| Crystal | System | Theory | Remark | top of the occupied states relative to that of the polar orthorhombic Pca2_1 film, anion-aligned [eV] | Conduction band minimum relative to that of the polar Pca21 film (aligned at the anions) [eV] |
|---|---|---|---|---|---|
| antipolar orthorhombic Pbca ZrO2 with a strontium cation fraction of 3.12% and a compensating oxygen-vacancy concentration of 1.56% of O sites | clamped to the polar phase's (111) plane at -2% biaxial strain, in its own lowest orientation, one quasi-random Zr31SrO63 cell | HSE06 on r2SCAN+rVV10 geometries | not checked against measurements | -0.12 | 0.20 |
| monoclinic ZrO2, space group P21/c, with Si substituted on 6.25% of the cation sublattice | clamped to the polar phase's (111) plane at 0% biaxial strain, in its own lowest orientation, one quasi-random Zr30Si2O64 cell | HSE06 on r2SCAN+rVV10 geometries | not checked against measurements; the monoclinic phase is strongly distorted | -0.19 | 0.13 |
| antipolar o-HfO2 (Pbca) | clamped to the polar phase's (011) plane at +1% biaxial strain, in its own lowest orientation | HSE06 on r2SCAN+rVV10 geometries | not checked against measurements | -0.10 | -0.22 |
| ZrO2 in the tetragonal P42/nmc phase with 6.25% titanium substitution on the cation sublattice | clamped to the polar phase's (111) plane at 0% biaxial strain, in its own lowest orientation, one quasi-random Zr30Ti2O64 cell | HSE06 on r2SCAN+rVV10 geometries | not checked against measurements | -0.16 | 0.31 |
| antipolar orthorhombic Pbca ZrO2 with a scandium cation fraction of 6.25% and a compensating oxygen-vacancy concentration of 1.56% of O sites | clamped to the polar phase's (001) plane at 0% biaxial strain, in its own lowest orientation, one quasi-random Zr30Sc2O63 cell | HSE06 on r2SCAN+rVV10 geometries | not checked against measurements | -0.11 | -0.05 |
| Gd-doped, O-deficient tetragonal Hf0.5Zr0.5O2 (P42/nmc) with Gd on 6.25% of cation sites and compensating vacancies on 1.56% of O sites | clamped to the polar phase's (001) plane at -3% biaxial strain, in its own lowest orientation, one quasi-random Hf15Zr15Gd2O63 cell | HSE06 on r2SCAN+rVV10 geometries | not checked against measurements; 4f levels left out | -0.03 | 0.79 |
| monoclinic (P21/c) Hf0.5Zr0.5O2 with Mg on 3.12% of the cation sites and compensating vacancies on 1.56% of the O sites | clamped to the polar phase's (111) plane at +1% biaxial strain, in its own lowest orientation, one quasi-random Zr16Hf15MgO63 cell | HSE06 on r2SCAN+rVV10 geometries | not checked against measurements | -0.15 | -0.09 |
| non-polar orthorhombic (Pbcn) Hf0.5Zr0.5O2 with Ce on 6.25% of the cation sites | clamped to the polar phase's (111) plane at +3% biaxial strain, in its own lowest orientation, one quasi-random Hf15Zr15Ce2O64 cell | HSE06 on r2SCAN+rVV10 geometries | not checked against measurements | -0.22 | -0.03 |
| polar orthorhombic (Pca21) HfO2 with Si on 6.25% of the cation sites | clamped to the polar phase's (001) plane at -2% biaxial strain, in its own lowest orientation, one quasi-random Hf30Si2O64 cell | HSE06 on r2SCAN+rVV10 geometries | not checked against measurements | 0.00 | 0.00 |